Cd(0001) on HfO2(001) (tetragonal zirconia structure) by r²SCAN+rVV10 with HSE06 band edges => Schottky barrier to the conduction band 1.25 eV